Simulation summary

Within hybrid DFT (HSE06), a nearest-neighbor V_{N}–V_{B} pair in BN (F-43m, cubic) (charge +2, spin 1, about C3v symmetry, nucleus: B with 4 N at 1.56 to 1.57 Å, 2.9 Å from the atom with the most spin, mean of 6 alike) is found to have a boron-11 quadrupole coupling constant (QCC) of -0.09 MHz, a net spin within the atom's Voronoi cell of -0.002 electrons and a local p-channel spin population (PAW-sphere projection) of -0.001 electrons.
Within r2SCAN on HSE06 geometries, B on Si's site in 3C-SiC (F-43m) (3C polytype, charge 0, spin 1/2, about C3v symmetry, nucleus: B with 3 C at 1.65 to 1.66 Å, part of the defect, 2.42 Å from the atom with the most spin) is found to have a boron-11 quadrupole coupling constant (QCC) of 3.73 MHz and a net spin within the atom's Voronoi cell of 0.019 electrons.